Simulation summary

vdW-DF-C09 run on monoclinic LaPdAlGaGe [C2] finished: density of states within about 0.4 eV of the Fermi level = 0.279 states/eV per atom